* BeMg2O3 [No. 44]: MACE-MPA-0 (machine-learned potential) heat of formation -2.71 eV atom⁻¹
* AlBNP [No. 156], -3% uniaxial strain along [1-100]: PBEsol average volume per atom 11.2 Å³/atom
* Cs2BeO2 [No. 139]: evGW@r²SCAN calculated E_gap 5.69 eV
* HgZn4Te5 [R3m], +1.5% uniaxial strain along [1-100]: HSE06 cell parameter a 4.446 Å, c-axis lattice parameter 53.88 Å, mass per unit volume 6.002 g/cm³, average nearest-neighbour interatomic distance 2.677 Å, shortest center-to-vertex distance in the Te coordination polyhedron 2.656 Å, maximum first-shell bond length around tellurium 2.810 Å
* Cs2OsO2Cl4 [No. 12]: HSE06 (remark: doubtful) directionally averaged hole effective mass (harmonic mean) 4.642 mₑ
* CaMg5N2Bi2 [No. 139]: PET-OMAD-S (machine-learned potential) (remark: doubtful: the cell and its end members may not have kept one structure) alloy formation enthalpy from the Pm-3m parent compounds Ca3NBi and Mg3NBi 3.272 meV per atom
* ordered CsCuTe0.75Se0.25 [No. 8]: MS-B86bl (remark: doubtful: it includes the strain energy of another functional's geometry) alloy formation enthalpy from the Cmcm parent compounds CsCuSe and CsCuTe 3.132 meV per atom
* Al4SbAs3 [P21]: r2SCAN mean As–neighbor distance (4 nearest neighbors) 2.508 Å, mean Sb–neighbor distance (4 nearest neighbors) 2.656 Å
* Al2HfN2 [No. 12]: HSE06+D3(BJ) electronic DOS in a window of about ±0.4 eV centered on the Fermi energy 0.248 states/eV per atom
* Al3PAs2 [No. 119]: PBEsol εs 11.2
* Sr2Ca2Zn2Bi3As [Cm]: BEEF-vdW alloy formation enthalpy from the Cmc21 parent compounds SrCaZnAs2 and SrCaZnBi2 10.31 meV per atom
* Sr4Mg2SbAs3 [Cm]: PBEsol heat of formation -1.04 eV atom⁻¹